First-principles data

Compound & Symmetry & Functional & Result \\
\hline
Ag$_{3}$AsSe$_{3}$ & R3c & r2SCAN+rVV10 & calculated least direct gap 1.34 eV \\
LiSnN & P6$_{3}$mc & vdW-DF-cx & volume 15.0 Å³/atom \\
Ni5CuP & P4/mmm & DFT (r2SCAN) & formation energy -0.19 eV/atom \\
Ti$_{3}$Al$_{4}$ & P-6m2 & DFT (r2SCAN) & density 3.72 g/cm³; energy above competing phases 116 meV/atom; cohesive energy 4.40 eV/atom; states at Fermi level 0.64 per eV per atom \\
CsPbPS$_{4}$ & P2$_{1}$2$_{1}$2$_{1}$ & DFT-PBEsol & net magnetic moment 0.00 μB/atom \\
LiMoF$_{4}$ & I4$_{1}$md & DFT (r2SCAN) & formation energy -2.79 eV/atom \\
Sc2Cu5Al & R-3m & DFT (r2SCAN) & density 6.32 g/cm³; cohesive energy 4.17 eV/atom; states at Fermi level 0.57 per eV per atom \\
LiGdGa & P-62m & DFT (r2SCAN) & formation energy -0.42 eV/atom \\